Calculated properties

Th$_3$Si$_2$ (101) (P4/mbm) (film thickness 5.4 Å) was studied in r²SCAN, where its surface energy γ equals 1.56 J m-2.

SnZnSeTe (11$\bar{2}$0) (R3m) (film thickness 4.1 Å) was studied in PET-OMAD-S (machine-learned potential), where its surface energy γ equals 0.12 J m-2.

Na$_3$BiO$_4$ (100) (I$\bar{4}$2m) (film thickness 7.9 Å) was studied in LDA (remark: doubtful: it includes the strain energy of another functional's geometry), where its surface energy γ equals 0.90 J m-2.

Li$_2$AgCl$_3$ (010) (Immm) (film thickness 7.9 Å) was studied in revPBE (remark: doubtful: it includes the strain energy of another functional's geometry), where its surface energy γ equals -0.02 J m-2.

As measured, Al (fcc, Fm-3m) has a mean surface energy of 1.1 J/m². Within r²SCAN, fcc aluminum (110) (film thickness 14.2 Å) (remark: doubtful: it includes the strain energy of another functional's geometry) is found to have a surface energy γ of 1.09 J m-2.

A (001) slab of anhydrite (calcium sulfate) (Cmcm) (film thickness 10.5 Å) was studied in SevenNet-l3i5 (machine-learned potential), where its surface energy γ equals 0.33 J m-2.

Within GGA-PBE, iridium ditelluride (100) (C2/m) (film thickness 10.0 Å) (remark: doubtful: it includes the strain energy of another functional's geometry) is found to have a surface energy γ of 0.53 J m-2.

Within LDA, AgCuNiSn (110) (F$\bar{4}$3m) (film thickness 8.9 Å) (remark: doubtful: it includes the strain energy of another functional's geometry) is found to have a surface energy γ of 1.18 J m-2.